First-principles data

monoclinic TlNaSe$_3$ (#8) by GGA-PBEsol → lattice constant a 9.313 Å, lattice constant b 7.477 Å, lattice constant c 3.968 Å, density 5.939 g/cm³, mean distance to the nearest neighbour 2.718 Å, mean distance from Se to its nearest neighbour 2.483 Å
Pd2InF8 (C2/m), -0.5% uniaxial strain along [010] by r²SCAN → lattice constant a 9.040 Å, lattice constant b 6.826 Å, lattice constant c 4.932 Å, density 5.312 g/cm³, mean distance to the nearest neighbour 1.970 Å, shortest distance from In to its first shell of neighbours 2.065 Å